First-principles data

Within DFT (PBEsol), a chlorine substitutional on oxygen (Cl_O) (4-fold site) in orthorhombic perovskite NaUO₃ (1-in-24 replacement) is found to have a total spin moment ms of the cell of 9 μB and a highest spin moment of any atom of 0.965 μB.

V4W3Mn [P4/mmm] was studied in DFT (LDA), where its mean density of states in a window of roughly ±0.2 eV centred on EF equals 0.588 states/eV per atom.

A (100)-oriented surface of tetragonal ordered Cd₀.₂Zn₀.₈Te [I4̄, #82] (4.9-Å-thick slab) was studied in hybrid DFT (HSE06), where its calculated minimum direct band gap equals 2.720 eV.

Neutral aluminum on the platinum site (Al_Pt) in tetragonal CoPt₂Al [P4/mmm, #123] (32-atom host supercell, chemical potentials taken from the elemental phases) was studied in DFT (r2SCAN) (remark: doubtful: it includes the strain energy of another functional's geometry), where its E_f equals -0.2 eV.